DFT results

At the r²SCAN level, NiPdSb (P4/nmm) shows an interband contribution to ε2 at 3 eV of 12 and an interband contribution to ε2 at 5 eV of 7.7.
At the r2SCAN+U+rVV10 level, CsYVCl6 (P312, No. 149) shows a magnetisation μ0M of 0.12 T.
According to r²SCAN, Y2Ni3AgSn4 (P-4m2, No. 115) has a bulk modulus K of 103 GPa.
At the r2SCAN+rVV10 level, RbLiBe2Cl6 (R-3, No. 148) shows a magnitude of CQ(Li) of 0.011 MHz, a highest nuclear quadrupole resonance frequency of lithium of 0.005 MHz, a beryllium electric field gradient (Vzz) of 0.98 ×10²¹ V/m², a quadrupole asymmetry parameter for beryllium of 0.00, a magnitude of CQ(Be) of 1.26 MHz and a highest nuclear quadrupole resonance frequency of beryllium of 0.630 MHz.
At the r²SCAN level, Lu2HgS4 (Fd-3m) shows an average Bader charge of Lu of 2.00 e, an average Bader charge of Hg of 0.69 e and an average Bader charge of S of -1.17 e.
At the r2SCAN+rVV10 level, Sn3TeSe3 (P21/m, No. 11) shows a ħω_p of 2.61 eV, an rms Fermi velocity ⟨v_F²⟩^(1/2) of 4.95 ×10⁵ m/s, a bulk resistivity × electron mean free path of 38.6 ×10⁻¹⁶ Ω m², a smallest principal plasma frequency of 2.27 eV, a maximum plasma frequency of 2.95 eV and a figure of merit ρλ along the optimal transport axis of 29.0 ×10⁻¹⁶ Ω m².
At the r2SCAN+U level, GaCrCl2F (P4/mmm, No. 123) shows a Néel transition temperature of 33 K, a mean-field transition temperature TMF of 96 K, a θCW of -53 K, an energy span of the magnon dispersion of 15 meV, a max. magnon speed of 5.8 km s⁻¹ and a slowest spin-wave velocity vsw of 0.57 km s⁻¹.
At the r²SCAN level, RhIr2Te6 (C2/m, No. 12) shows an average volume per atom of 24.2 Å3/atom.
At the r²SCAN level, Ga27As25N2 (P1) shows an electron DOS mass mde of 0.054 m0, an effective density of states for electrons at T = 300 K of 3.1e+17 per cm³, a gap to the next-higher conduction band of 1.08 eV, a hole effective mass mp* of 0.34 m0, a hole DOS mass mdh of 0.59 m0 and a Nv at 300 K of 1.1e+19 per cm³.
According to r²SCAN, Hf2Ti4In2N (I4/mmm, No. 139) has a hafnium 5d density of states at the Fermi energy per eV per hafnium atom of 0.64, a titanium 3d density of states at the Fermi energy per eV per titanium atom of 1.15, an indium 5s density of states at the Fermi energy per eV per indium atom of 0.012, an indium 5p density of states at the Fermi energy per eV per indium atom of 0.14 and a nitrogen 2p density of states at the Fermi energy per eV per nitrogen atom of 0.094.
At the r²SCAN level, anhydrite (calcium sulfate) (Cmcm, No. 63) shows a calcium electric field gradient (Vzz) of -1.42 ×10²¹ V/m², a quadrupole asymmetry parameter for calcium of 0.73, a magnitude of CQ(Ca) of 1.40 MHz, a highest nuclear quadrupole resonance frequency of calcium of 0.283 MHz, a sulfur electric field gradient (Vzz) of -0.56 ×10²¹ V/m² and a quadrupole asymmetry parameter for sulfur of 0.22.
According to r2SCAN+rVV10, AgGaGeTe4 (I-4, No. 82) has a first-neighbor distance r(Ge–Te) of 2.61 angstrom, a first-neighbor distance r(Ga–Te) of 2.64 angstrom and a first-neighbor distance r(Ag–Te) of 2.77 angstrom.
According to r²SCAN, Pd5AlTe (P4/mmm, No. 123) has a C_abs/V of a small sphere in water (400–700 nm) of 17 μm²/μm³ and a C_abs/V of a small sphere in water (700–1350 nm) of 3.2 μm²/μm³.
At the r²SCAN level, K3NaCd2F9 (P-3m1, No. 164) shows a potassium 3p occupation number per atom of 6.0, a band center ε_3p − EF of occupied K states of -10.77 eV, a cadmium 4d occupation number per atom of 9.8, a band center ε_4d − EF of occupied Cd states of -5.55 eV, a fluorine 2p occupation number per atom of 5.7 and a band center ε_2p − EF of occupied F states of -1.82 eV.
At the r2SCAN+rVV10 level, Cs3CaHg2Cl9 (P-3m1, No. 164) shows a conduction-band effective mass of 0.30 m0.
At the r²SCAN level, La2MgZn4Al3 (P-4m2) shows a lanthanum 5d density of states at the Fermi energy per eV per lanthanum atom of 0.81, a lanthanum 4f density of states at the Fermi energy per eV per lanthanum atom of 0.072, a zinc 3d density of states at the Fermi energy per eV per zinc atom of 0.010 and an aluminum 3p density of states at the Fermi energy per eV per aluminum atom of 0.30.
At the r²SCAN level, CaCuAu4Al2 (R-3m, No. 166) shows an average volume per atom of 18.4 Å3/atom.
According to r²SCAN, CdSnTeO6 (P321, No. 150) has a tellurium 5s occupation number per atom of 0.7, a DOS-weighted average of E − E_VBM over occupied Te 5s states of -9.48 eV, a tellurium 5p occupation number per atom of 1.2, a DOS-weighted average of E − E_VBM over occupied Te 5p states of -5.15 eV, an oxygen 2p occupation number per atom of 5.1 and a DOS-weighted average of E − E_VBM over occupied O 2p states of -2.35 eV.
According to HSE06, Na2HTeSO5F3 (P21/c, No. 14) has a calculated minimum direct band gap of 5.57 eV, a calculated electronic band gap Eg with SOC included of 5.49 eV and a calculated spin-orbit-corrected direct band-gap energy of 5.49 eV.
According to r²SCAN, YbRh2Ge2 (I4/mmm) has a mean imaginary dielectric constant ε₂ due to interband transitions at wavelengths of 800 to 2500 nm of 37.
According to r²SCAN, Y2FeIr3 (R-3m, No. 166) has a g(EF) of 0.49 per eV per atom.
According to r2SCAN+rVV10, Rb2LaPuSe4 (P2/m, No. 10) has a Pu atomic magnetic moment μ(Pu) of 4.85 μ_B.
According to r²SCAN, MnNi5Zn6 (Immm, No. 71) has an elastic stiffness constant C11 of 218 GPa, an elastic stiffness constant C12 of 140 GPa, an elastic stiffness constant C13 of 100 GPa, an elastic stiffness constant C22 of 169 GPa, an elastic stiffness constant C23 of 143 GPa and an elastic stiffness constant C33 of 224 GPa.
At the r²SCAN level, LiTl2VO4 (Cmc21) shows a first-neighbor distance r(V–O) of 1.71 angstrom, a first-neighbor distance r(Li–O) of 1.89 angstrom and a first-neighbor distance r(Tl–O) of 2.66 angstrom.